Computed values

According to SOGGA, Mg2O8OsRu (P2) (remark: doubtful: it includes the strain energy of another functional's geometry) has a MgRuO4–MgOsO4 mixing energy (P2/c endmembers as reference) of -10.16 meV per atom.